Calculated properties

[RPBE ΔSCF on r2SCAN+rVV10 geometries] uncovered (0001) face of cobalt, surface Co atom (bonded to 2 H and 9 Co; 0.1 Å above the adsorbate-free surface's top heavy atom) beside reacted H2Se (split into Se (on Co) and 2 × H (on Co)), θ = 1.19 nm⁻² (remark: its lab check passed, but had no case like this; its calibration, in a metal, may not carry over; other products may be lower; about the mean of a spin-split line): Co 2p3/2 BE (vs. EF, one-point calibration to experiment) = 778.14 eV